Calculated properties

r2SCAN and r2SCAN+rVV10 gives Tl3PbCl5 [P41] a high-frequency relative permittivity of 4.59, an ionic permittivity of 24.7, a n of 2.14, an optical birefringence of 0.020, a R (below Eg) of 0.132 and an electronic polarizability of 33.4 Å³ per formula unit.
r2SCAN+rVV10 predicts that Bi4SiTe7 [P-3m1] has a closest Si–Te contact distance of 2.95 Å and a closest Bi–Te contact distance of 3.05 Å.
r2SCAN meta-GGA gives Y3AgSiS7 [P63] (at 600 K) a frequency at 50% cumulative lattice thermal conductivity of 49 cm^-1 and a frequency at 90% cumulative lattice thermal conductivity of 111 cm^-1.
r2SCAN meta-GGA predicts that YbBi2O4Cl [P4/mmm] (at 300 K) has a κL along a of 10 W m⁻¹ K⁻¹, a b-axis lattice thermal conductivity of 10 W m⁻¹ K⁻¹ and a lattice thermal conductivity along [001] of 1.3 W m⁻¹ K⁻¹.
r2SCAN meta-GGA predicts that LaAlO₃ [Cmcm, No. 63] has a Froehlich coupling parameter of the electron polaron of 2.54, a binding energy of the electron polaron of 152 meV, an electron polaron mass of 0.86 m₀, a hole polaron coupling constant (Froehlich alpha) of 7.22 and a ⟨ħω_LO⟩ of 58 meV.
r2SCAN meta-GGA predicts that X2-Er2SiO5 [C2/c] has an erbium phonon band centre of 140 cm^-1, a silicon phonon band centre of 599 cm^-1 and an oxygen phonon band centre of 474 cm^-1.
r2SCAN meta-GGA gives Pt₂CuAl [P4/mmm, No. 123] a Drude plasma frequency in the a direction of 3.8 eV and a c-axis plasma frequency of 5.2 eV.
r2SCAN+U gives BaMnO(BO₃) [Pnma, No. 62] (remark: without LO-TO splitting) a highest phonon wavenumber at q = 0 (without LO–TO splitting) of 1311 cm^-1.
r2SCAN meta-GGA gives LiCaGaF₆ [P3̄1c, No. 163] a 298 K rms displacement ⟨u_c²⟩^(1/2) of lithium atoms of 0.140 Å, an rms thermal displacement of Li atoms normal to the c axis at 298 K of 0.111 Å, a 298 K rms displacement ⟨u_c²⟩^(1/2) of calcium atoms of 0.081 Å, an rms thermal displacement of Ca atoms normal to the c axis at 298 K of 0.095 Å, a 298 K rms displacement ⟨u_c²⟩^(1/2) of gallium atoms of 0.087 Å and an rms thermal displacement of Ga atoms normal to the c axis at 298 K of 0.080 Å.
r2SCAN meta-GGA predicts that the Co 2p XPS peak of CoNi₇Si₈ [P1̄, No. 2] (reference: CoTe2, in space group 164) has a core-electron binding energy (CEBE) measured from the Fermi level of 778.55 eV, a BE shift of 0.49 eV, a core-level shift excluding final-state screening of 0.50 eV and a screening correction to the initial-state core-level shift of -0.01 eV.
r2SCAN meta-GGA predicts that InS [Pnnm, No. 58] (for T = 300 K) has a v_median of heat carriers along the axis of largest κ of 1.6 km/s and a median lifetime of heat-carrying phonons along the direction of highest thermal conductivity of 38 ps.
r2SCAN+rVV10 and r2SCAN gives Ba2BiInS5 [Cmc21] (remark: signs depend on the cell's orientation) a piezoelectric constant d15 of 12.0 pC/N, a piezoelectric constant d24 of 7.2 pC/N, a piezoelectric constant d31 of 0.4 pC/N, a piezoelectric constant d32 of 8.6 pC/N and a piezoelectric constant d33 of -6.4 pC/N.
r2SCAN meta-GGA gives BaRhAsO₆ [P312, No. 149] a mean on-site interatomic force constant (IFC) for Ba of 80 N/m, a mean on-site interatomic force constant (IFC) for Rh of 640 N/m, a mean on-site interatomic force constant (IFC) for As of 462 N/m and a mean on-site interatomic force constant (IFC) for O of 228 N/m.
PBEsol with spin–orbit coupling predicts that VWMo₂ [Fm3̄m, No. 225] has a Drude plasma energy of 7.4 eV, a root mean square electron velocity on the Fermi surface of 0.80 ×10⁶ m/s, a logarithmic average phonon frequency ω_log of 24 meV, an Allen–Dynes root-mean-square phonon frequency ω2 of 26 meV, a product λ⟨ω²⟩ of electron-phonon coupling strength and mean-square phonon energy of 170 meV² and a phonon energy at which the cumulative electron-phonon coupling λ(ω) reaches half its total of 27 meV.
r2SCAN meta-GGA predicts that LuY₃O₆ [C2, No. 5] has a 1D u_rms(Lu) at 298 K of 0.061 Å, a 1D u_rms(Y) at 298 K of 0.063 Å and a 1D u_rms(O) at 298 K of 0.074 Å.
r2SCAN meta-GGA predicts that open-framework Si (Si24) (for T = 300 K) has a frequency at 50% cumulative lattice thermal conductivity of 88 cm^-1 and a frequency at 90% cumulative lattice thermal conductivity of 185 cm^-1.
HSE06 with spin–orbit coupling predicts that CB electrons in GeOF₂ [Pnna, No. 52] has a Seebeck coefficient at 600 K and a carrier concentration of 1e+18 cm⁻³ of -521 μV K⁻¹, a Seebeck coefficient at 600 K and a carrier concentration of 1e+19 cm⁻³ of -324 μV K⁻¹ and a Seebeck coefficient at 600 K and a carrier concentration of 1e+20 cm⁻³ of -146 μV K⁻¹.
r2SCAN meta-GGA predicts that 6H-perovskite Ba₃ErRu₂O₉ has a 298 K rms displacement ⟨u_c²⟩^(1/2) of oxygen atoms of 0.092 Å and an rms thermal displacement of O atoms normal to the c axis at 298 K of 0.095 Å.
r2SCAN meta-GGA gives Fe3GaGe2 [P6/mmm] a frequency of the strongest Raman-active phonon of 164 cm^-1.
r2SCAN meta-GGA predicts that NaHF₂ [R3̄m, No. 166] (for T = 300 K) has a frequency at 50% cumulative lattice thermal conductivity for 100 nm grains of 93 cm^-1 and a frequency at 90% cumulative lattice thermal conductivity for 100 nm grains of 161 cm^-1.
r2SCAN+rVV10 gives Ca3BiN [P63/mmc] (at 300 K) a median mean free path of heat carriers of 21 nm, a median velocity of the phonons responsible for heat conduction of 2.9 km/s and a median τ of heat-carrying phonons of 5.2 ps.
r2SCAN with spin–orbit coupling predicts that CB electrons in CuAuS₄ [P2/c, No. 13] (remark: The undoped crystal's own electrons and holes change the coefficient by 10 μV/K or more up to 10¹⁸ per cm³ at 300 K, up to 10¹⁹ at 600 K and up to 10²⁰ at 900 K, and the second set's often at heavier doping and lower temperature too. Those values hang on the gap, and on giving electrons and holes the same relaxation time. r2SCAN usually makes a gap too narrow. HSE06 gives these bands a gap of 0.71 eV) has a Seebeck coefficient at 600 K and a carrier concentration of 1e+18 cm⁻³ of -70 μV K⁻¹, a Seebeck coefficient at 600 K and a carrier concentration of 1e+19 cm⁻³ of -190 μV K⁻¹, a Seebeck coefficient at 600 K and a carrier concentration of 1e+20 cm⁻³ of -251 μV K⁻¹ and a Seebeck coefficient at 600 K and a carrier concentration of 1e+21 cm⁻³ of -96 μV K⁻¹.
r2SCAN meta-GGA predicts that Ti₃ZnO [Cmcm, No. 63] has a Drude plasma frequency in the a direction of 4.8 eV, an ωp (E ∥ b) of 2.0 eV and a c-axis plasma frequency of 2.6 eV.
r2SCAN meta-GGA gives α-SrTa₂O₆ (remark: without LO-TO splitting) a highest phonon wavenumber at q = 0 (without LO–TO splitting) of 911 cm^-1.
r2SCAN meta-GGA gives GdRuO₄ [C2/c, No. 15] an rms displacement of O along the a axis at 298 K of 0.077 Å, a u_rms(O) along b at 298 K of 0.077 Å and a 298 K rms displacement ⟨u_c²⟩^(1/2) of oxygen atoms of 0.078 Å.
r2SCAN meta-GGA gives LiBeN [P2₁/c, No. 14] (for T = 600 K) a lattice thermal conductivity of 8.3 W m⁻¹ K⁻¹, an isotopically pure κph of 8.3 W m⁻¹ K⁻¹, a polycrystalline lattice thermal conductivity (100 nm grain size) of 7.2 W m⁻¹ K⁻¹, a phonon thermal diffusivity Dph of 2.0 mm²/s, a ρc_v of 4.21 MJ/(m³ K) and a heat-capacity-weighted mean anharmonic linewidth relative to frequency (%) of 2.5.
HSE06 with spin–orbit coupling predicts that hole carriers in Na₂AgSb [Cmcm, No. 63] has a Seebeck coefficient at 600 K and a carrier concentration of 1e+18 cm⁻³ of 576 μV K⁻¹, a Seebeck coefficient at 600 K and a carrier concentration of 1e+19 cm⁻³ of 383 μV K⁻¹, a Seebeck coefficient at 600 K and a carrier concentration of 1e+20 cm⁻³ of 223 μV K⁻¹ and a Seebeck coefficient at 600 K and a carrier concentration of 1e+21 cm⁻³ of 131 μV K⁻¹.
r2SCAN meta-GGA gives olivine-type NaEuGeO₄ a vibrational contribution to the free energy at 50 K of 61 meV atom⁻¹, a vibrational contribution to the free energy at 100 K of 59 meV atom⁻¹, a vibrational contribution to the free energy at 200 K of 48 meV atom⁻¹, a vibrational contribution to the free energy at 298 K of 29 meV atom⁻¹, a vibrational contribution to the free energy at 600 K of -66 meV atom⁻¹ and a vibrational contribution to the free energy at 1000 K of -248 meV atom⁻¹.
r2SCAN meta-GGA gives TbCl2F [C2/c] (at 600 K) a κL along a of 1.3 W m⁻¹ K⁻¹, a b-axis lattice thermal conductivity of 1.0 W m⁻¹ K⁻¹ and a lattice thermal conductivity along [001] of 1.5 W m⁻¹ K⁻¹.
r2SCAN meta-GGA gives orthorhombic Cu₂CdGeS₄ a frequency of the highest polar LO mode of 396 cm^-1.
r2SCAN with spin–orbit coupling predicts that CB electrons in MgCuAs [P4/nmm, No. 129] (remark: The undoped crystal's own electrons and holes change the coefficient by 10 μV/K or more up to 10¹⁹ per cm³ at 300 K, up to 10²⁰ at 600 K and up to 10²⁰ at 900 K, and the second set's often at heavier doping and lower temperature too. Those values, of which some even have their sign reversed, hang on the gap, and on giving electrons and holes the same relaxation time. r2SCAN usually makes a gap too narrow. HSE06 gives these bands a gap of 0.16 eV) has a Seebeck coefficient at 600 K and a carrier concentration of 1e+18 cm⁻³ of 65 μV K⁻¹, a Seebeck coefficient at 600 K and a carrier concentration of 1e+19 cm⁻³ of 12 μV K⁻¹, a Seebeck coefficient at 600 K and a carrier concentration of 1e+20 cm⁻³ of -159 μV K⁻¹ and a Seebeck coefficient at 600 K and a carrier concentration of 1e+21 cm⁻³ of -70 μV K⁻¹.
r2SCAN meta-GGA predicts that La₇Ni₃ [P6₃mc, No. 186] has a relative increase in electrical resistivity with temperature at 300 K of 0.34 % per K, a 77 K resistivity of 88 micro-ohm cm, a ρ_wire (8 nm, 300 K, best of three axes) of 310 micro-ohm cm, a current-weighted electron mean free path at 300 K of 0.89 nm, a τ_Drude (300 K) of 4.0 fs and an electronic thermal conductivity from the Wiedemann–Franz law at 300 K of 1.9 W m⁻¹ K⁻¹.